Simulation summary

[r2SCAN meta-GGA] interstitial H atom in the vicinity of the a-Y₂O₃/a-SiO₂ interface, distance to interface 1 = 3.8 Å, in a-Y₂O₃, CN(O) = 1 at q = +2, CN(Y) = 3 at q = -1 (remark: one site in one model; a metastable level in HSE06; the glass itself may hold the carrier; includes a wider rearrangement of the stack; the H stays a proton, with its electrons on the stack's own atoms; not converged with the cell's size; the same calculation in HSE06 missed its lab check): transition level above valence band of amorphous Y2O3 (+1/0) = 3.40 eV